Q: What does PBE give for tetragonal NbRuCa2O6 [I4/m] (on the lattice of Sr2RuNbO6)?
A: The mean nearest-neighbor separation is 2.116 Å and the average Ca-site bond length (12 nearest neighbors) is 2.843 Å.

Task: estimate the PBE result for chalcopyrite CuGaTe2 [I-42d] (+1.6% biaxial strain in the (001) plane, other dimensions held).
Answer: mean nearest-neighbor separation 2.644 Å, minimum first-shell coordination distance d_min of Ga 2.712 Å and maximum first-shell Ga–neighbour separation r_max 2.712 Å

Task: estimate the PBEsol result for tetragonal RuW [P4/mmm] (on the lattice of NbRu).
Answer: mean nearest-neighbor separation 2.725 Å and average W-site bond length (14 nearest neighbors) 2.904 Å

Task: estimate the PBEsol result for rhombohedral Ge3Si3N8 [R3] (-3.6% uniaxial strain along [0001], other dimensions held).
Answer: mean nearest-neighbor separation 1.749 Å, minimum first-shell coordination distance d_min of Ge 1.801 Å and maximum first-shell Ge–neighbour separation r_max 1.831 Å

Q: What does PBE give for orthorhombic SnSiO4 [C222_1] (+2.4% uniaxial strain along [100], other dimensions held)?
A: The mean nearest-neighbor separation is 1.693 Å, the minimum first-shell coordination distance d_min of Si is 1.640 Å and the maximum first-shell Si–neighbour separation r_max is 1.643 Å.

Q: What does r2SCAN give for tetragonal ZnPtTaLu [P4mm] (on the lattice of ZrTaPtZn)?
A: The mean nearest-neighbor separation is 2.757 Å and the average Lu-site bond length (10 nearest neighbors) is 2.913 Å.

Task: estimate the PBE+D3(BJ) result for monoclinic Sb2S3 [C2/m] (+3% biaxial strain in the (001) plane, other dimensions held).
Answer: mean nearest-neighbor separation 2.514 Å, minimum first-shell coordination distance d_min of Sb 2.483 Å and maximum first-shell Sb–neighbour separation r_max 2.858 Å

Q: What does r2SCAN give for rhombohedral Ga3In2N5 [R3m] (+4.5% shear strain between [1-100] and [11-20])?
A: The mean nearest-neighbor separation is 1.992 Å, the minimum first-shell coordination distance d_min of Ga is 1.922 Å and the maximum first-shell Ga–neighbour separation r_max is 2.038 Å.

Task: estimate the PBE result for a sheet of Bi4SSe2Te3.
Answer: mean nearest-neighbor separation 2.994 Å, thickness between the outermost atoms 7.257 Å, unit-cell parameter a 4.275 Å, cell length b 7.408 Å and average Bi-site bond length (6 nearest neighbors) 3.045 Å

Task: estimate the PBE result for a sheet of ReTa4S10.
Answer: mean nearest-neighbor separation 2.448 Å, thickness between the outermost atoms 3.139 Å, unit-cell parameter a 3.302 Å, cell length b 28.53 Å and average Re-site bond length (6 nearest neighbors) 2.413 Å

Task: estimate the PBEsol result for orthorhombic SnSi4C5 [Imm2] (+1% biaxial strain in the (001) plane, other dimensions held).
Answer: mean nearest-neighbor separation 1.918 Å, minimum first-shell coordination distance d_min of Sn 2.119 Å and maximum first-shell Sn–neighbour separation r_max 2.166 Å

Task: estimate the PBEsol result for orthorhombic Ni7PdCoFe3 [Pmm2] (+1.5% biaxial strain in the (001) plane, other dimensions held).
Answer: mean nearest-neighbor separation 2.477 Å, minimum first-shell coordination distance d_min of Fe 2.448 Å and maximum first-shell Fe–neighbour separation r_max 2.607 Å

Q: What does PBEsol give for Ba2ZrTiO6 [P4/mmm] (+2.4% shear strain between [100] and [001])?
A: The mean nearest-neighbor separation is 2.165 Å, the minimum first-shell coordination distance d_min of O is 1.937 Å and the maximum first-shell O–neighbour separation r_max is 2.128 Å.

Q: What does PBEsol give for Rh2O3(II)-type Ga2O3 (+2.4% biaxial strain in the (001) plane, other dimensions held)?
A: The mean nearest-neighbor separation is 1.967 Å, the minimum first-shell coordination distance d_min of Ga is 1.952 Å and the maximum first-shell Ga–neighbour separation r_max is 2.189 Å.

Task: estimate the PBEsol result for orthorhombic Sn2F3I [Cmcm] (+1% uniaxial strain along [100], other dimensions held).
Answer: mean nearest-neighbor separation 2.392 Å, minimum first-shell coordination distance d_min of I 3.498 Å and maximum first-shell I–neighbour separation r_max 3.813 Å

Q: What does PBEsol give for face-centered cubic Cd (remark: doubtful)?
A: The mean nearest-neighbor separation is 3.083 Å, the unit-cell parameter a is 4.360 Å and the average Cd-site bond length (12 nearest neighbors) is 3.083 Å.

Task: estimate the PBEsol result for cubic Mn2CoFe [Fm-3m] (on the lattice of FeCoPd2).
Answer: mean nearest-neighbor separation 2.574 Å and average Mn-site bond length (8 nearest neighbors) 2.574 Å

Q: What does PBE give for a sheet of VCl3 (on the lattice of CrCl3)?
A: The mean nearest-neighbor separation is 2.379 Å, the thickness between the outermost atoms is 2.734 Å and the average V-site bond length (6 nearest neighbors) is 2.379 Å.

Q: What does PBEsol give for orthorhombic Ga3PAsBi [Imm2] (on the lattice of In3PAsBi)?
A: The mean nearest-neighbor separation is 2.659 Å and the average Ga-site bond length (4 nearest neighbors) is 2.700 Å.

Task: estimate the PBE result for B5N2As3 [Imm2] (on the lattice of B5N2P3).
Answer: mean nearest-neighbor separation 1.698 Å and average As-site bond length (4 nearest neighbors) 1.980 Å

Task: estimate the PBE result for tetragonal Cr2SrAs2 [I4/mmm] (+3.6% uniaxial strain along [001], other dimensions held).
Answer: mean nearest-neighbor separation 2.672 Å, minimum first-shell coordination distance d_min of Cr 2.508 Å and maximum first-shell Cr–neighbour separation r_max 2.776 Å

Task: estimate the PBEsol result for orthorhombic Cu3PS4 [Pmn2_1] (+2.25% shear strain between [100] and [001]).
Answer: mean nearest-neighbor separation 2.151 Å, minimum first-shell coordination distance d_min of Cu 2.239 Å and maximum first-shell Cu–neighbour separation r_max 2.295 Å

Q: What does PBE give for tetragonal BiLaRb [I4/mmm] (on the lattice of KLaBi)?
A: The mean nearest-neighbor separation is 3.502 Å and the average Rb-site bond length (13 nearest neighbors) is 4.174 Å.

Task: estimate the PBE result for orthorhombic GaNi2As [Pmc2_1] (+3% shear strain between [010] and [001]).
Answer: mean nearest-neighbor separation 2.363 Å, minimum first-shell coordination distance d_min of Ga 2.371 Å and maximum first-shell Ga–neighbour separation r_max 2.584 Å